{"compound": "the gas-phase dissociative electron attachment e⁻ + CoCl(CO)3 → CoCl(CO)2⁻ + CO", "method": "ωB97M-V//ωB97X-D3(BJ)", "remark": "not checked against measurements; a ground state's spin is unsure; spin-contaminated", "thermochemical threshold E_th(0 K) [eV]": -0.73}
{"compound": "gas-phase electron–ZnClI collision process yielding the ZnCl⁺ fragment ion, a neutral I atom and 2 free electrons", "method": "PBE0-D3(BJ)//ωB97X-D3(BJ)", "remark": "not checked against measurements", "thermochemical threshold E_th(0 K) [eV]": 12.21}
{"compound": "gas-phase dissociative electron attachment e⁻ + SnH2(NMe2) → SnH(NMe2) + H⁻", "method": "r2SCAN-D4//ωB97X-D3(BJ)", "remark": "not checked against measurements", "thermochemical threshold E_th(0 K) [eV]": 0.91}
{"compound": "gas-phase dissociative electron attachment e⁻ + ZnCl(dmp) → ZnCl + dmp⁻", "system": "dmp: 3-dimethylaminopropyl", "method": "PBE0-D3(BJ)//ωB97X-D3(BJ)", "remark": "not checked against measurements", "thermochemical threshold E_th(0 K) [eV]": 3.56}
{"compound": "gas-phase dissociative electron attachment e⁻ + MoCl4(NEt2) → MoCl4 + NEt2⁻", "method": "ωB97M-V//ωB97X-D3(BJ)", "remark": "not checked against measurements", "thermochemical threshold E_th(0 K) [eV]": 1.09}
{"compound": "the gas-phase dissociative electron attachment e⁻ + TeBr3 → TeBr2 + Br⁻", "method": "CCSD(T)//ωB97X-D3(BJ)", "remark": "not checked against measurements", "thermochemical threshold E_th(0 K) [eV]": -2.28}
{"compound": "gas-phase dissociative ionization e⁻ + SbH2(tBu) → SbH2⁺ + tBu + 2 e⁻", "method": "r2SCAN-D4//ωB97X-D3(BJ)", "remark": "not checked against measurements", "thermochemical threshold E_th(0 K) [eV]": 10.64}
{"compound": "gas-phase ion-pair formation e⁻ + SnMe3(SiMe3) → SnMe3⁻ + SiMe3⁺ + e⁻", "method": "PBE0-D3(BJ)//ωB97X-D3(BJ)", "remark": "not checked against measurements", "thermochemical threshold E_th(0 K) [eV]": 7.63}
{"compound": "the gas-phase dissociative ionization e⁻ + RhCp(N2) → Rh(N2) + Cp⁺ + 2 e⁻", "method": "PBE0-D3(BJ)//ωB97X-D3(BJ)", "remark": "not checked against measurements; a ground state's spin is unsure", "thermochemical threshold E_th(0 K) [eV]": 11.36}
{"compound": "gas-phase dissociative electron attachment e⁻ + SnPhCl3 → SnCl3⁻ + Ph", "method": "B2GP-PLYP-D3(BJ)//ωB97X-D3(BJ)", "remark": "not checked against measurements", "thermochemical threshold E_th(0 K) [eV]": -0.76}
{"compound": "gas-phase dissociative ionization e⁻ + Mg(OH)(OEt) → Mg(OH)⁺ + OEt + 2 e⁻", "method": "PBE0-D3(BJ)//ωB97X-D3(BJ)", "remark": "not checked against measurements; a structure keeps a stray imaginary mode", "thermochemical threshold E_th(0 K) [eV]": 11.28}
{"compound": "gas-phase dissociative ionization e⁻ + nBu → nPr⁺ (rearranged) + CH2 + 2 e⁻", "system": "parent molecule: butyl radical", "method": "ωB97M-V//ωB97X-D3(BJ)", "remark": "not checked against measurements", "thermochemical threshold E_th(0 K) [eV]": 11.29}
{"compound": "the gas-phase dissociative electron attachment e⁻ + Al(OAc) → Al⁻ + OAc", "method": "r2SCAN-D4//ωB97X-D3(BJ)", "remark": "not checked against measurements", "thermochemical threshold E_th(0 K) [eV]": 4.39}
{"compound": "the gas-phase dissociative electron attachment e⁻ + HfH2F2 → HfHF2⁻ + H", "method": "CCSD(T)//ωB97X-D3(BJ)", "remark": "not checked against measurements", "thermochemical threshold E_th(0 K) [eV]": 2.43}
{"compound": "gas-phase EI fragmentation pathway SnH3(SiH3) + e⁻ → [SnH3]⁺ + SiH3 + 2e⁻", "method": "B2GP-PLYP-D3(BJ)//ωB97X-D3(BJ)", "remark": "not checked against measurements", "thermochemical threshold E_th(0 K) [eV]": 10.42}
{"compound": "gas-phase dissociative ionization e⁻ + P(NMe2)3 → P(NMe2)2⁺ + NMe2 + 2 e⁻", "method": "ωB97M-V//ωB97X-D3(BJ)", "remark": "not checked against measurements", "thermochemical threshold E_th(0 K) [eV]": 8.40}
{"compound": "gas-phase dissociative ionization e⁻ + ScMe → Sc + CH3⁺ + 2 e⁻", "method": "CCSD(T)//ωB97X-D3(BJ)", "remark": "not checked against measurements", "thermochemical threshold E_th(0 K) [eV]": 12.16}
{"compound": "the gas-phase dissociative ionization e⁻ + AlH(NEtMe2) → AlH⁺ + NEtMe2 + 2 e⁻", "method": "PBE0-D3(BJ)//ωB97X-D3(BJ)", "remark": "not checked against measurements", "thermochemical threshold E_th(0 K) [eV]": 8.91}
{"compound": "reaction CF3CHFCHF2(g) + e⁻ → CHF2CFCF3⁻(g) + H(g)", "system": "parent molecule: 1,1,1,2,3,3-hexafluoropropane", "method": "PBE0-D3(BJ)//ωB97X-D3(BJ)", "remark": "not checked against measurements", "thermochemical threshold E_th(0 K) [eV]": 1.95}
{"compound": "electron-induced ion-pair dissociation of gaseous RhF2(NH2) into NH2⁺ and RhF2⁻", "method": "r2SCAN-D4//ωB97X-D3(BJ)", "remark": "not checked against measurements; a ground state's spin is unsure", "thermochemical threshold E_th(0 K) [eV]": 10.72}
{"compound": "gas-phase ion-pair formation e⁻ + NMe → N⁺ + CH3⁻ + e⁻", "method": "PBE0-D3(BJ)//ωB97X-D3(BJ)", "remark": "not checked against measurements", "thermochemical threshold E_th(0 K) [eV]": 18.10}
{"compound": "the gas-phase dissociative electron attachment e⁻ + IrOI2 → IrI2⁻ + O", "method": "r2SCAN-D4//ωB97X-D3(BJ)", "remark": "not checked against measurements; includes a large, rough spin-orbit shift", "thermochemical threshold E_th(0 K) [eV]": 1.70}
{"compound": "gas-phase electron–CFBrI collision process yielding the CBrI⁺ fragment ion, a neutral F atom and 2 free electrons", "method": "r2SCAN-D4//ωB97X-D3(BJ)", "remark": "not checked against measurements", "thermochemical threshold E_th(0 K) [eV]": 12.69}
{"compound": "gas-phase dissociative ionization e⁻ + CuCl(SMe2) → Cu(SMe2)⁺ + Cl + 2 e⁻", "method": "CCSD(T)//ωB97X-D3(BJ)", "remark": "not checked against measurements", "thermochemical threshold E_th(0 K) [eV]": 10.69}
{"compound": "gas-phase ion-pair formation e⁻ + GaMe2(CH2SiMe3) → GaMe(CH2SiMe3)⁺ + CH3⁻ + e⁻", "method": "ωB97M-V//ωB97X-D3(BJ)", "remark": "not checked against measurements", "thermochemical threshold E_th(0 K) [eV]": 8.78}
{"compound": "gas-phase ion-pair formation e⁻ + ZrCp2Me → ZrCpMe⁺ + Cp⁻ + e⁻", "method": "B2GP-PLYP-D3(BJ)//ωB97X-D3(BJ)", "remark": "not checked against measurements", "thermochemical threshold E_th(0 K) [eV]": 8.80}
{"compound": "dissociative electron attachment to gas-phase NbOF yielding O⁻ and NbF", "method": "B2GP-PLYP-D3(BJ)//ωB97X-D3(BJ)", "remark": "not checked against measurements", "thermochemical threshold E_th(0 K) [eV]": 6.32}
{"compound": "the gas-phase dissociative ionization e⁻ + Mo(NtBu)Cl2 → Mo(NtBu)Cl + Cl⁺ + 2 e⁻", "method": "B2GP-PLYP-D3(BJ)//ωB97X-D3(BJ)", "remark": "not checked against measurements", "thermochemical threshold E_th(0 K) [eV]": 17.19}
{"compound": "the gas-phase dissociative electron attachment e⁻ + ReO2Me → ReO2⁻ + CH3", "method": "B2GP-PLYP-D3(BJ)//ωB97X-D3(BJ)", "remark": "not checked against measurements", "thermochemical threshold E_th(0 K) [eV]": 1.08}
{"compound": "gas-phase dissociative ionization e⁻ + GaMe2(NiPr2) → GaMe(NiPr2)⁺ + CH3 + 2 e⁻", "method": "B2GP-PLYP-D3(BJ)//ωB97X-D3(BJ)", "remark": "not checked against measurements", "thermochemical threshold E_th(0 K) [eV]": 8.64}
{"compound": "gas-phase EI fragmentation pathway AlCl(SH) + e⁻ → [AlCl]⁺ + SH + 2e⁻", "method": "B2GP-PLYP-D3(BJ)//ωB97X-D3(BJ)", "remark": "not checked against measurements", "thermochemical threshold E_th(0 K) [eV]": 11.15}
{"compound": "gas-phase dissociative ionization e⁻ + Ta(tBu)Cl4 → TaCl4 + tBu⁺ + 2 e⁻", "method": "B2GP-PLYP-D3(BJ)//ωB97X-D3(BJ)", "remark": "not checked against measurements", "thermochemical threshold E_th(0 K) [eV]": 8.80}